First-principles data

Compound  Symmetry  System  Theory  Work function [eV]
Ca₂MgPd₂  Immm, no. 71  (112)-oriented surface  PBEsol  3.28
Sc4ZrN5  Immm  (105) surface  r2SCAN  2.41